{"formula": "Al5CoIr4", "sg": "P4/mmm", "case": "+2.4% (001) biaxial strain", "xc": "DFT (r2SCAN)", "reflectance at 589 nm [%]": 49.30, "n(589 nm)": 2.794, "extinction coefficient κ (λ = 589 nm)": 2.766, "n(193 nm)": 2.474, "extinction coefficient κ (λ = 193 nm)": 1.360}
{"formula": "Pt4Rh3Mo", "sg": "I4/mmm", "xc": "DFT (r2SCAN)", "reflectance at 589 nm [%]": 72.84, "n(589 nm)": 2.967, "extinction coefficient κ (λ = 589 nm)": 5.289, "n(193 nm)": 0.983, "extinction coefficient κ (λ = 193 nm)": 1.900}
{"formula": "BaCrV2O8", "sg": "P-3m1", "xc": "DFT-PBEsol", "reflectance at 589 nm [%]": 17.10, "n(589 nm)": 2.371, "extinction coefficient κ (λ = 589 nm)": 0.276, "n(193 nm)": 1.872, "extinction coefficient κ (λ = 193 nm)": 0.951}
{"formula": "Sn2Sc2Ba2O", "sg": "I4/mmm", "xc": "OFR2", "reflectance at 589 nm [%]": 42.55, "extinction coefficient κ (λ = 589 nm)": 2.202, "n(193 nm)": 1.130, "extinction coefficient κ (λ = 193 nm)": 1.687}
{"formula": "TiFeLaBaO6", "sg": "I-4", "xc": "HSE06+BSE", "remark": "not the ground state", "reflectance at 589 nm [%]": 16.69, "n(589 nm)": 2.382}
{"formula": "TiRuPt2Si5", "sg": "P3m1", "xc": "DFT-PBEsol", "reflectance at 589 nm [%]": 45.57, "n(589 nm)": 3.312, "extinction coefficient κ (λ = 589 nm)": 2.397, "extinction coefficient κ (λ = 193 nm)": 2.604}
{"formula": "Cu3Pt", "sg": "Pmm2", "case": "-2% uniaxial strain parallel to [010]", "xc": "TASK", "reflectance at 589 nm [%]": 62.02, "n(589 nm)": 2.508, "extinction coefficient κ (λ = 589 nm)": 3.756, "n(193 nm)": 1.406, "extinction coefficient κ (λ = 193 nm)": 1.722}
{"formula": "ZnGeSe", "sg": "P3m1", "xc": "rev-vdW-DF2", "reflectance at 589 nm [%]": 71.73, "n(589 nm)": 2.913, "extinction coefficient κ (λ = 589 nm)": 5.090, "n(193 nm)": 1.144, "extinction coefficient κ (λ = 193 nm)": 1.665}
{"formula": "SnPbSr4S6", "sg": "C2/m", "xc": "DFT (r2SCAN)", "remark": "doubtful: two programs disagree under PBEsol", "reflectance at 589 nm [%]": 31.70, "n(589 nm)": 3.568, "extinction coefficient κ (λ = 589 nm)": 0.172}
{"formula": "Zn2YO6", "sg": "P-31m", "xc": "DFT (r2SCAN)", "remark": "doubtful: two programs disagree under PBEsol", "reflectance at 589 nm [%]": 58.94, "n(589 nm)": 1.368, "n(193 nm)": 1.482}
{"formula": "Sn4InSr", "sg": "Immm", "xc": "DFT (r2SCAN)", "reflectance at 589 nm [%]": 71.11, "n(589 nm)": 2.443, "extinction coefficient κ (λ = 589 nm)": 4.688, "n(193 nm)": 0.570, "extinction coefficient κ (λ = 193 nm)": 2.043}
{"formula": "Mg3IrO6", "sg": "R-3", "xc": "revTPSS", "reflectance at 589 nm [%]": 31.04, "n(589 nm)": 1.476, "extinction coefficient κ (λ = 589 nm)": 1.559, "n(193 nm)": 1.926, "extinction coefficient κ (λ = 193 nm)": 1.357}
{"formula": "Sn2S2SeTe", "sg": "P21/m", "xc": "DFT-PBEsol", "reflectance at 589 nm [%]": 35.92, "n(589 nm)": 3.335, "extinction coefficient κ (λ = 589 nm)": 1.423, "n(193 nm)": 1.327, "extinction coefficient κ (λ = 193 nm)": 2.314}
{"formula": "MoLi2NaO4", "sg": "I-4", "xc": "hybrid DFT (HSE06)", "reflectance at 589 nm [%]": 10.30, "n(589 nm)": 1.945, "extinction coefficient κ (λ = 589 nm)": 0.000, "n(193 nm)": 2.623, "extinction coefficient κ (λ = 193 nm)": 0.653}
{"formula": "TiAl3", "sg": "Fm-3m", "xc": "DFT-PBEsol", "reflectance at 589 nm [%]": 73.10, "n(589 nm)": 1.732, "extinction coefficient κ (λ = 589 nm)": 4.276, "n(193 nm)": 0.479, "extinction coefficient κ (λ = 193 nm)": 2.625}
{"formula": "InV3N", "sg": "Pm-3m", "xc": "DFT-PBEsol", "reflectance at 589 nm [%]": 56.59, "n(589 nm)": 3.417, "extinction coefficient κ (λ = 589 nm)": 3.461, "n(193 nm)": 1.157, "extinction coefficient κ (λ = 193 nm)": 2.915}
{"formula": "Mn4CoAl5", "sg": "P4/mmm", "xc": "SCAN", "reflectance at 589 nm [%]": 48.61, "n(589 nm)": 2.664, "extinction coefficient κ (λ = 589 nm)": 2.704, "n(193 nm)": 2.069, "extinction coefficient κ (λ = 193 nm)": 2.391}
{"formula": "ZrPoTe", "sg": "P63mc", "xc": "TM", "reflectance at 589 nm [%]": 28.76, "n(589 nm)": 2.595, "extinction coefficient κ (λ = 589 nm)": 1.284, "n(193 nm)": 1.660, "extinction coefficient κ (λ = 193 nm)": 1.647}
{"formula": "AlYO2S", "sg": "P4mm", "case": "-2.4% (001) biaxial strain", "xc": "HSE06+BSE", "reflectance at 589 nm [%]": 14.89, "n(589 nm)": 2.257}
{"formula": "AsF3", "sg": "Ama2", "xc": "HSEsol", "remark": "doubtful: the result may owe much to the strain of another method's geometry", "reflectance at 589 nm [%]": 4.558, "n(589 nm)": 1.543, "n(193 nm)": 1.882, "extinction coefficient κ (λ = 193 nm)": 0.000}
{"formula": "HgPb3Te4", "sg": "P4/mmm", "case": "at a pressure of 2 GPa", "xc": "DFT-PBEsol", "reflectance at 589 nm [%]": 66.74, "n(193 nm)": 1.357, "extinction coefficient κ (λ = 193 nm)": 1.870}
{"formula": "LaCu4In", "sg": "Cmmm", "case": "on the lattice of LaPd4In", "xc": "DFT (r2SCAN)", "reflectance at 589 nm [%]": 57.06, "n(589 nm)": 1.763, "extinction coefficient κ (λ = 589 nm)": 2.965, "n(193 nm)": 0.961, "extinction coefficient κ (λ = 193 nm)": 1.774}
{"formula": "InZnCo2Ir2Hf2", "sg": "P-4m2", "xc": "DFT (r2SCAN)", "reflectance at 589 nm [%]": 48.83, "n(589 nm)": 4.245, "extinction coefficient κ (λ = 589 nm)": 2.382, "n(193 nm)": 1.717}
{"formula": "Mo3P2", "sg": "P4/mbm", "xc": "SOGGA11", "reflectance at 589 nm [%]": 65.70, "n(589 nm)": 2.792, "extinction coefficient κ (λ = 589 nm)": 4.264, "n(193 nm)": 2.129, "extinction coefficient κ (λ = 193 nm)": 2.510}
{"formula": "InGa3NSb3", "sg": "P3m1", "xc": "rSCAN", "reflectance at 589 nm [%]": 36.03, "n(589 nm)": 3.847, "extinction coefficient κ (λ = 589 nm)": 0.749, "n(193 nm)": 1.110, "extinction coefficient κ (λ = 193 nm)": 2.308}
{"formula": "ZrSnS2Te2", "sg": "P-3m1", "xc": "DFT-PBEsol", "reflectance at 589 nm [%]": 39.45, "n(589 nm)": 3.764, "extinction coefficient κ (λ = 589 nm)": 1.473, "n(193 nm)": 1.166, "extinction coefficient κ (λ = 193 nm)": 2.332}
{"formula": "AuRuTi4", "sg": "P4/mmm", "xc": "SCAN", "reflectance at 589 nm [%]": 59.37, "n(589 nm)": 3.929, "extinction coefficient κ (λ = 589 nm)": 3.793, "n(193 nm)": 1.271, "extinction coefficient κ (λ = 193 nm)": 2.533}
{"formula": "W2MoS2Se2Te2", "sg": "P3m1", "case": "+3% biaxial strain in the (0001) plane, other dimensions held", "xc": "rev-vdW-DF2", "reflectance at 589 nm [%]": 41.79, "n(589 nm)": 4.335, "extinction coefficient κ (λ = 589 nm)": 1.153, "n(193 nm)": 1.771, "extinction coefficient κ (λ = 193 nm)": 2.006}
{"formula": "WTi2S6", "sg": "P-31m", "xc": "DFT-PBEsol", "reflectance at 589 nm [%]": 50.33, "n(589 nm)": 3.030, "extinction coefficient κ (λ = 589 nm)": 2.857, "n(193 nm)": 1.704, "extinction coefficient κ (λ = 193 nm)": 1.668}
{"formula": "Al5FeCu4", "sg": "P4/mmm", "xc": "WC", "reflectance at 589 nm [%]": 69.54, "n(589 nm)": 2.898, "extinction coefficient κ (λ = 589 nm)": 4.782, "n(193 nm)": 1.079, "extinction coefficient κ (λ = 193 nm)": 2.209}
{"formula": "HfTiP", "sg": "P-62m", "case": "-0.5% uniaxial strain along [11-20]", "xc": "DFT-PBEsol", "reflectance at 589 nm [%]": 59.12, "n(589 nm)": 2.796, "extinction coefficient κ (λ = 589 nm)": 3.599, "n(193 nm)": 2.142, "extinction coefficient κ (λ = 193 nm)": 2.108}
{"formula": "SnGe3Te4", "sg": "Pmmm", "xc": "DFT (r2SCAN)", "reflectance at 589 nm [%]": 74.96, "n(589 nm)": 3.207, "extinction coefficient κ (λ = 589 nm)": 5.790, "n(193 nm)": 1.657, "extinction coefficient κ (λ = 193 nm)": 1.482}